Ge1 In1 La3 (space group Fmmm); PET-MAD-S 1.6 (machine-learned potential); bulk modulus 54 GPa
Ag1 La3 Mg2 (space group P4/mmm), (110) surface plane, 11.0 Å slab; HSEsol; work function 3.07 eV
Nb4WMo5 (space group P4/mmm), (110) surface, 9.0 Å film; HSE (remark: doubtful: it includes the strain energy of another functional's geometry); surface energy 2.96 J/m2
Cd1 S2 Te3 Zn4 (space group R3m), (11$\bar{2}$0) surface plane, 8.3 Å slab; GGA-PBEsol; surface energy 0.29 J/m2